First-principles data

HfMo₂N (P4/nmm) by HSE → DOS within ~0.2 eV of E_F 0.269 states/eV per atom
Al₅Si (Cmmm) by OFR2 → DOS within ~0.2 eV of E_F 0.399 states/eV per atom
LaCoSi2 (Cmcm) by AM05+SOC → DOS within ~0.2 eV of E_F 0.608 states/eV per atom, largest single-site spin moment (m_max) 0.398 μB, maximum absolute local orbital moment 0.023 μB
Zr2BiSb (R3m), -2.25% uniaxial strain along [0001] by GGA-PBEsol → DOS within ~0.2 eV of E_F 0.286 states/eV per atom, average Fermi velocity 3.016 10⁵ m/s, elastic strain energy 2.491 meV per atom, σ (uniaxial, tension positive) -1.413 GPa
Ag₂Rh₃Zn (P4/mmm) by GGA-PBEsol → DOS within ~0.2 eV of E_F 1.435 states/eV per atom, spin polarization near the Fermi level -13.29 %, G_Hill 58.97 GPa, Hill Young's modulus E_H 160.0 GPa, elastic constant C11 273.2 GPa, elastic constant C12 128.4 GPa
Ta3Cr (P4/mmm) by optPBE-vdW → DOS within ~0.2 eV of E_F 1.293 states/eV per atom, average Fermi velocity 4.179 10⁵ m/s
LaIr₂GeSi (I4mm) by AM05 → DOS within ~0.2 eV of E_F 0.392 states/eV per atom
ScNi₅ (F4̄3m) by GGA-PBEsol → DOS within ~0.2 eV of E_F 1.427 states/eV per atom